* gaseous PtCl(CO), name: carbonylchloroplatinum: ωB97X-D3(BJ) Hirshfeld charge on the Pt atom 0.33 e, Hirshfeld charge on the Cl atom -0.34 e, Hirshfeld charge on the carbonyl ligand 0.00 e, Hirshfeld spin population on the Pt atom 0.93, Hirshfeld spin population on the Cl atom 0.03, Hirshfeld spin population on the carbonyl ligand 0.04
* gaseous PtBr(CO)2, name: bromodicarbonylplatinum: ωB97X-D3(BJ) Hirshfeld charge on the Pt atom 0.23 e, Hirshfeld charge on the Br atom -0.29 e, least positive Hirshfeld charge on one carbonyl ligand 0.01 e, most positive Hirshfeld charge on one carbonyl ligand 0.05 e, Hirshfeld spin population on the Pt atom 0.62, Hirshfeld spin population on the Br atom 0.17
* gaseous PtH2, name: platinum dihydride: ωB97X-D3(BJ) Hirshfeld charge on the Pt atom 0.07 e, Hirshfeld charge on each H atom -0.03 e
* gaseous Pt(CO)4, name: tetracarbonylplatinum: ωB97X-D3(BJ) Hirshfeld charge on the Pt atom 0.18 e, Hirshfeld charge on each carbonyl ligand -0.04 e
* gaseous PtI⁺, triplet, cation of: platinum monoiodide: ωB97X-D3(BJ) (remark: the ion may have a lower form) Hirshfeld charge on the Pt atom 0.59 e, Hirshfeld charge on the I atom 0.41 e, Hirshfeld spin population on the Pt atom 1.17, Hirshfeld spin population on the I atom 0.83
* gaseous PtCp(OH)⁺, doublet, cation of: (cyclopentadienyl)(hydroxo)platinum: ωB97X-D3(BJ) Hirshfeld charge on the Pt atom 0.56 e, Hirshfeld charge on the cyclopentadienyl ligand 0.53 e, Hirshfeld charge on the hydroxo ligand -0.09 e, Hirshfeld spin population on the Pt atom 0.58, Hirshfeld spin population on the cyclopentadienyl ligand 0.31, Hirshfeld spin population on the hydroxo ligand 0.11
* gaseous Pt(acac)2⁻, doublet, anion of: bis(acetylacetonato)platinum: ωB97X-D3(BJ) Hirshfeld charge on the Pt atom 0.36 e, least positive Hirshfeld charge on one acetylacetonato ligand -0.96 e, most positive Hirshfeld charge on one acetylacetonato ligand -0.40 e, Hirshfeld spin population on the Pt atom 0.02, lowest Hirshfeld spin population on one acetylacetonato ligand 0.01, highest Hirshfeld spin population on one acetylacetonato ligand 0.97
* gaseous PtBr2(CO)2⁺, doublet, cation of: dibromodicarbonylplatinum: ωB97X-D3(BJ) Hirshfeld charge on the Pt atom 0.37 e, Hirshfeld charge on each Br atom 0.11 e, Hirshfeld charge on each carbonyl ligand 0.21 e, Hirshfeld spin population on the Pt atom 0.01, Hirshfeld spin population on each Br atom 0.49, Hirshfeld spin population on each carbonyl ligand 0.01
* gaseous PtO⁺, quartet, cation of: platinum monoxide: ωB97X-D3(BJ) Hirshfeld charge on the Pt atom 0.96 e, Hirshfeld charge on the O atom 0.04 e, Hirshfeld spin population on the Pt atom 1.67, Hirshfeld spin population on the O atom 1.33
* gaseous PtF, name: platinum monofluoride: ωB97X-D3(BJ) Hirshfeld charge on the Pt atom 0.33 e, Hirshfeld charge on the F atom -0.33 e, Hirshfeld spin population on the Pt atom 0.96, Hirshfeld spin population on the F atom 0.04
* gaseous PtBr(CO), name: bromo(carbonyl)platinum: ωB97X-D3(BJ) Hirshfeld charge on the Pt atom 0.31 e, Hirshfeld charge on the Br atom -0.32 e, Hirshfeld charge on the carbonyl ligand 0.01 e, Hirshfeld spin population on the Pt atom 0.93, Hirshfeld spin population on the Br atom 0.03, Hirshfeld spin population on the carbonyl ligand 0.04
* gaseous Pt(MeCp)⁻, singlet, rearranged, anion of: (methylcyclopentadienyl)platinum: ωB97X-D3(BJ) Hirshfeld charge on the Pt atom -0.41 e
* gaseous Pt(O2CH), name: (formato)platinum: ωB97X-D3(BJ) Hirshfeld charge on the Pt atom 0.30 e, Hirshfeld charge on the formato ligand -0.30 e, Hirshfeld spin population on the Pt atom 0.82, Hirshfeld spin population on the formato ligand 0.18